DFT results

compound, theory, remark, shortest bond from adsorbate Cl to surface Ni [Å], shortest bond from adsorbate Si to surface Ni [Å], Cl-Si bond length within the adsorbate [Å], Si-H bond length within the adsorbate [Å]
SiHCl2 adsorbed on the Ni (111) facet, rev-vdW-DF2, "some starts fell apart, so it may be short-lived", 2.42, 2.19, 2.19, 1.49